Relaxed structures from a DFT study of these cases:
- interstitial O in MoN (Pnma); O takes a site of N and pushes that atom out
- a neutral N vacancy in MoN (Pnma)
- O trapped at a vacancy of N in MoN (Pnma)
- O migration by the interstitial mechanism in MoN (Pnma); at rest O takes a site of N and pushes that atom out

They can include metastable forms, forms that only their symmetry keeps from distorting, and reference structures, such as a clean host or a free molecule. Many lattices were held, and may come from another functional. Learned potentials proposed many of the starting structures, and made any amorphous part.

A supercell (48 Mo, 48 N and 1 O atoms), relaxed in r2SCAN:
97
Lattice="-5.6243 -8.5706 0 -5.6243 8.5706 0 -5.6243 0 -10.0441" pbc="T T T"
N -12.551 -3.549 -9.655
N -6.967 -0.688 -9.651
N -12.544 2.133 -9.678
O -12.538 -0.717 -9.582
N -6.962 2.142 -9.598
N -12.628 4.99 -9.566
Mo -8.439 -5.07 -8.947
Mo -8.44 -2.07 -8.896
Mo -8.442 0.662 -8.935
Mo -14.084 0.82 -8.869
Mo -8.424 3.625 -8.898
Mo -11.242 -4.951 -8.669
Mo -5.63 0.657 -8.652
Mo -13.986 -2.285 -8.582
Mo -11.188 -2.252 -8.622
Mo -11.218 0.817 -8.648
Mo -11.247 3.513 -8.639
Mo -11.327 6.48 -8.572
N -9.798 -6.427 -7.963
N -9.74 7.835 -7.964
N -9.711 -3.603 -7.93
N -9.784 -0.689 -7.932
N -9.731 2.142 -7.936
N -9.835 5.017 -7.946
N -7.183 -2.128 -7.055
N -12.74 0.716 -7.142
N -7.101 0.696 -7.122
N -12.729 3.542 -7.124
N -7.115 3.585 -7.117
N -12.59 -2.157 -7.006
Mo -11.219 -3.65 -6.37
Mo -5.63 -0.754 -6.367
Mo -11.225 -0.648 -6.404
Mo -11.25 2.104 -6.38
Mo -5.626 2.181 -6.417
Mo -11.274 5.025 -6.388
Mo -8.44 -6.43 -6.168
Mo -14.044 -0.797 -6.235
Mo -8.426 2.125 -6.187
Mo -8.432 -3.647 -6.128
Mo -8.442 -0.646 -6.104
Mo -8.441 5.061 -6.149
N -4.297 0.676 -5.479
N -9.918 3.57 -5.456
N -9.91 -5.017 -5.371
N -9.908 -2.164 -5.447
N -9.919 0.761 -5.383
N -9.937 6.444 -5.423
N -6.98 -6.392 -4.632
N -6.901 -3.561 -4.592
N -12.56 -0.679 -4.623
N -6.959 -0.701 -4.59
N -6.895 2.13 -4.633
N -7.001 4.977 -4.602
Mo -8.434 -2.174 -3.889
Mo -2.816 0.698 -3.906
Mo -8.435 3.472 -3.898
Mo -8.422 6.511 -3.911
Mo -8.432 -4.896 -3.814
Mo -8.427 0.761 -3.838
Mo -5.614 -2.09 -3.665
Mo -5.59 0.685 -3.65
Mo -11.269 0.781 -3.676
Mo -5.635 3.618 -3.662
Mo -5.601 -5.038 -3.635
Mo -11.263 -2.184 -3.631
N -4.118 -3.552 -2.959
N -9.788 -3.538 -2.869
N -9.796 -0.693 -2.947
N -4.117 -0.728 -2.89
N -9.766 2.122 -2.888
N -4.122 2.184 -2.946
N -7.19 -7.832 -2.122
N -7.009 -5.041 -2.104
N -7.115 -2.137 -2.144
N -6.987 0.756 -2.108
N -7.176 3.539 -2.121
N -7.118 6.436 -2.122
Mo -5.63 -6.505 -1.383
Mo -5.604 -3.493 -1.392
Mo -5.6 -0.796 -1.41
Mo -11.331 -0.58 -1.436
Mo -8.408 -0.504 -1.361
Mo -5.612 2.209 -1.405
Mo -5.709 4.869 -1.401
Mo -8.367 -3.759 -1.267
Mo -8.439 2.093 -1.152
Mo -2.833 -0.783 -1.121
Mo -2.813 2.188 -1.125
Mo -8.454 5.053 -1.105
N -4.297 -5.013 -0.444
N -9.144 -2.099 -0.372
N -4.314 -2.143 -0.36
N -9.935 0.678 -0.385
N -4.306 0.71 -0.44
N -4.309 3.609 -0.374
N -4.875 6.448 -0.39

A supercell (48 Mo, 48 N and 1 O atoms), relaxed in r2SCAN:
97
Lattice="-5.6243 -8.5706 0 -5.6243 8.5706 0 -5.6243 0 -10.0441" pbc="T T T"
N -12.497 -3.626 -9.66
N -12.542 -0.718 -9.681
N -12.477 2.18 -9.658
N -7.013 2.155 -9.677
N -12.66 4.965 -9.661
N -6.933 -0.727 -9.631
Mo -13.945 -2.33 -8.955
Mo -13.939 0.875 -8.979
Mo -8.438 -5.079 -8.91
Mo -8.457 -2.092 -8.946
Mo -8.451 0.638 -8.908
Mo -8.446 3.61 -8.943
Mo -11.245 -5.078 -8.677
Mo -11.221 0.639 -8.656
Mo -11.242 3.62 -8.65
Mo -11.334 6.261 -8.676
Mo -11.219 -2.095 -8.632
Mo -5.772 0.861 -8.571
N -9.769 -3.603 -7.971
N -14.641 -0.717 -7.968
N -9.767 2.139 -7.97
N -10.345 7.854 -8.048
N -9.751 -6.498 -7.91
N -9.752 -0.721 -7.894
N -9.732 5.038 -7.901
N -7.193 -2.156 -7.152
N -7.147 3.567 -7.166
N -12.667 -2.166 -7.053
N -12.726 0.756 -7.141
N -12.728 3.58 -7.101
N -7.174 0.737 -7.046
Mo -11.248 -3.644 -6.434
Mo -11.244 -0.644 -6.384
Mo -11.244 2.093 -6.429
Mo -5.638 2.21 -6.357
Mo -11.268 5.067 -6.388
Mo -5.744 -0.769 -6.313
Mo -8.461 -3.544 -6.154
Mo -8.445 -6.458 -6.132
Mo -8.473 -0.764 -6.1
Mo -8.459 2.224 -6.139
Mo -8.451 4.953 -6.13
Mo -13.986 -0.674 -6.047
N -9.916 -5.001 -5.418
N -9.975 -2.166 -5.42
N -9.903 0.74 -5.415
N -4.317 0.689 -5.45
N -9.979 3.584 -5.428
N -9.882 6.461 -5.449
N -6.961 -6.447 -4.607
N -6.925 -3.557 -4.617
N -6.932 2.16 -4.605
N -6.955 4.972 -4.608
N -12.524 -0.704 -4.549
N -7.045 -0.735 -4.525
Mo -8.428 -4.964 -3.909
Mo -8.447 -2.219 -3.869
Mo -2.809 0.676 -3.868
Mo -8.446 0.776 -3.885
Mo -8.434 3.537 -3.879
Mo -8.423 6.457 -3.885
Mo -5.626 -5.047 -3.66
Mo -5.637 0.645 -3.683
Mo -11.251 -2.212 -3.631
Mo -5.616 -2.083 -3.636
Mo -11.239 0.763 -3.598
Mo -5.609 3.606 -3.615
N -4.147 -3.583 -2.958
N -4.141 2.111 -2.962
N -9.752 -3.563 -2.869
N -9.77 -0.736 -2.922
N -4.116 -0.691 -2.901
N -9.752 2.172 -2.862
N -7.083 -7.85 -2.088
N -7.154 -5 -2.12
N -7.076 -2.143 -2.096
N -7.143 0.732 -2.105
N -7.094 3.589 -2.11
N -7.15 6.431 -2.083
Mo -5.675 -6.31 -1.404
Mo -5.622 -3.631 -1.402
Mo -11.28 -0.803 -1.4
Mo -5.633 -0.637 -1.396
Mo -5.621 2.102 -1.407
Mo -5.626 5.071 -1.352
Mo -8.424 -3.525 -1.162
Mo -8.403 2.248 -1.173
Mo -8.415 -0.798 -1.122
Mo -2.822 -0.645 -1.133
Mo -2.847 2.089 -1.122
Mo -8.463 4.949 -1.12
N -4.309 -2.116 -0.46
N -4.32 -5.046 -0.376
O -9.976 0.745 -0.411
N -4.317 0.692 -0.376
N -4.309 3.597 -0.446
N -9.92 -2.143 -0.346

A supercell (48 Mo, 48 N and 1 O atoms), relaxed in r2SCAN:
97
Lattice="-5.6243 -8.5706 0 -5.6243 8.5706 0 -5.6243 0 -10.0441" pbc="T T T"
N -12.505 -3.581 -9.652
N -6.929 -0.703 -9.681
N -7.056 2.176 -9.65
N -12.568 -0.72 -9.639
N -12.51 2.164 -9.641
N -12.683 4.932 -9.641
Mo -13.998 0.838 -8.993
Mo -8.446 -5.083 -8.92
Mo -13.981 -2.278 -8.948
Mo -8.438 -2.068 -8.915
Mo -8.432 0.63 -8.893
Mo -8.435 3.643 -8.937
Mo -5.679 0.912 -8.803
Mo -11.319 6.226 -8.81
Mo -11.252 -5.04 -8.694
Mo -11.204 0.646 -8.668
Mo -11.243 3.601 -8.663
Mo -11.216 -2.082 -8.625
N -9.764 -3.592 -7.978
N -9.743 2.13 -7.973
N -9.745 -6.447 -7.913
N -14.788 -0.715 -7.916
N -9.737 -0.705 -7.894
N -9.75 5.047 -7.91
N -10.515 7.852 -7.9
N -12.677 -2.142 -7.096
N -7.132 -2.143 -7.101
O -12.79 0.745 -7.1
N -7.077 0.712 -7.117
N -12.726 3.552 -7.126
N -7.14 3.568 -7.13
Mo -11.247 -3.623 -6.434
Mo -11.206 -0.693 -6.362
Mo -11.221 2.142 -6.418
Mo -5.638 2.177 -6.406
Mo -11.257 5.044 -6.392
Mo -8.442 -3.631 -6.164
Mo -8.442 -0.653 -6.151
Mo -8.434 2.095 -6.163
Mo -8.475 -6.332 -6.105
Mo -5.729 -0.757 -6.079
Mo -8.436 5.038 -6.127
Mo -14.003 -0.801 -6.034
N -9.934 -2.149 -5.459
N -4.264 0.69 -5.475
N -9.922 3.562 -5.466
N -9.948 -4.992 -5.392
N -9.929 0.743 -5.39
N -9.889 6.441 -5.411
N -6.961 -6.418 -4.623
N -6.939 -3.568 -4.62
N -12.503 -0.707 -4.56
N -6.924 2.145 -4.622
N -6.955 5.002 -4.606
N -7.103 -0.707 -4.469
Mo -8.429 -4.945 -3.868
Mo -8.467 -2.213 -3.901
Mo -2.802 0.687 -3.88
Mo -8.448 0.803 -3.865
Mo -8.432 3.526 -3.913
Mo -8.423 6.462 -3.829
Mo -5.624 -5.007 -3.65
Mo -5.63 -2.07 -3.692
Mo -5.624 0.636 -3.687
Mo -11.248 -2.2 -3.601
Mo -11.246 0.79 -3.616
Mo -5.621 3.591 -3.647
N -4.137 -3.551 -2.955
N -9.765 -3.59 -2.865
N -9.763 -0.705 -2.943
N -4.125 -0.71 -2.905
N -4.152 2.127 -2.949
N -9.768 2.18 -2.869
N -7.138 -7.853 -2.112
N -7.119 -5.015 -2.093
N -7.103 -2.172 -2.13
N -7.066 0.749 -2.075
N -7.133 3.599 -2.145
N -7.12 6.432 -2.049
Mo -5.617 -3.573 -1.379
Mo -5.636 -0.756 -1.396
Mo -11.253 -0.678 -1.394
Mo -5.619 2.237 -1.37
Mo -5.628 -6.487 -1.319
Mo -5.631 4.988 -1.313
Mo -8.418 -3.524 -1.159
Mo -8.418 2.204 -1.174
Mo -8.423 -0.757 -1.12
Mo -2.825 -0.656 -1.137
Mo -2.842 2.102 -1.127
Mo -8.464 4.95 -1.129
N -4.328 -5.032 -0.406
N -9.92 -2.13 -0.387
N -4.289 -2.126 -0.415
N -9.869 0.711 -0.41
N -4.355 0.7 -0.387
N -4.272 3.606 -0.409

A supercell (48 Mo, 47 N and 1 O atoms), relaxed in r2SCAN:
96
Lattice="-5.6243 -8.5706 0 -5.6243 8.5706 0 -5.6243 0 -10.0441" pbc="T T T"
N -12.532 -3.56 -9.635
N -12.611 -0.704 -9.63
N -6.914 -0.707 -9.636
N -12.521 2.149 -9.636
N -6.98 2.148 -9.634
N -12.593 5.01 -9.633
Mo -8.412 -5.047 -8.913
Mo -14.064 -2.187 -8.935
Mo -8.429 -2.076 -8.911
Mo -8.441 0.665 -8.935
Mo -14.054 0.792 -8.913
Mo -8.431 3.643 -8.906
Mo -11.259 -2.081 -8.664
Mo -5.635 0.777 -8.662
Mo -11.25 3.632 -8.667
Mo -11.264 -5.039 -8.598
Mo -11.236 0.674 -8.639
Mo -11.235 6.392 -8.64
N -9.777 -3.552 -7.981
N -9.765 2.174 -7.967
N -9.767 7.893 -7.97
N -9.757 -6.43 -7.915
N -9.749 -0.734 -7.906
N -9.747 4.986 -7.905
N -12.793 -2.139 -7.123
N -7.089 -2.141 -7.122
N -12.716 0.716 -7.123
N -7.17 0.718 -7.122
N -12.801 3.573 -7.139
N -7.092 3.571 -7.113
Mo -11.266 -3.507 -6.422
Mo -11.267 -0.776 -6.401
Mo -5.642 -0.649 -6.429
Mo -5.643 2.078 -6.39
Mo -11.266 2.204 -6.429
Mo -11.267 4.94 -6.401
Mo -8.45 -3.513 -6.161
Mo -14.075 -0.653 -6.159
Mo -8.459 -6.478 -6.128
Mo -8.461 -0.769 -6.126
Mo -8.453 2.202 -6.146
Mo -8.461 4.949 -6.117
N -9.931 -4.983 -5.463
N -9.932 0.73 -5.459
N -9.933 6.443 -5.459
N -9.957 -2.163 -5.392
N -4.331 0.695 -5.391
N -9.955 3.553 -5.393
N -6.979 -6.43 -4.612
N -6.923 -3.572 -4.615
N -12.543 -0.72 -4.614
N -6.977 -0.711 -4.612
N -6.919 2.141 -4.605
N -6.975 4.997 -4.606
Mo -8.438 -4.943 -3.92
Mo -8.438 -2.206 -3.891
Mo -2.814 0.65 -3.89
Mo -8.436 0.772 -3.908
Mo -8.443 3.509 -3.878
Mo -8.434 6.484 -3.912
Mo -5.628 -2.089 -3.652
Mo -11.252 0.758 -3.655
Mo -5.627 -5.049 -3.614
Mo -11.241 -2.198 -3.61
Mo -5.618 0.663 -3.612
Mo -5.63 3.622 -3.644
N -9.769 -0.702 -2.953
N -4.14 2.153 -2.956
N -9.746 -3.598 -2.88
N -4.147 -3.563 -2.938
N -4.125 -0.741 -2.877
N -9.756 2.121 -2.864
N -7.157 -7.874 -2.105
N -7.102 -5.007 -2.103
N -7.16 -2.151 -2.104
N -7.1 0.71 -2.091
N -7.158 3.559 -2.1
N -7.099 6.411 -2.091
Mo -5.682 -6.546 -1.405
Mo -5.665 -3.479 -1.42
Mo -5.641 -0.786 -1.374
Mo -11.255 -0.667 -1.397
Mo -5.624 2.196 -1.396
Mo -5.639 4.924 -1.374
Mo -8.447 -3.64 -1.127
Mo -2.819 -0.78 -1.125
Mo -8.461 -0.664 -1.102
Mo -8.411 2.045 -1.149
Mo -2.84 2.192 -1.103
Mo -8.432 5.076 -1.12
O -4.378 -5.026 -0.437
N -9.926 -2.17 -0.447
N -4.327 -2.143 -0.368
N -4.301 0.688 -0.446
N -9.955 0.753 -0.367
N -4.317 3.588 -0.364
